| Formula | Symmetry | Case | Theory | Remark | ΔE$_B$(Cu 2p) relative to Cu_Ga (q = -2) [eV] | Cu 2p initial-state CLS vs. Cu_Ga (q = -2) [eV] | Core-hole screening contribution to the Cu 2p binding-energy shift with respect to substitutional Cu_Ga with charge -2 [eV] |
|---|---|---|---|---|---|---|---|
| zinc-blende GaAs | F-43m | Cu on Ga's site next to S on As's site, charge -1, atom: Cu with 1 S at 2.35 Å and 3 As at 2.37 Å, part of the defect | r2SCAN ΔSCF | such values missed their lab check, which had only other elements; one k-point can split like atoms by about 0.3 eV | 0.27 | 0.12 | 0.15 |